Computed values

Formula & Symmetry & Case & Functional & Cell volume per atom [Å³/atom] \\
\hline
Hf$_2$MnIn$_2$S$_6$ & C2/m, monoclinic & - & GGA-PBEsol & 22.6 \\
InAu2Sb & P4/mmm & -0.5% uniaxial strain along [100] & LDA & 22.0 \\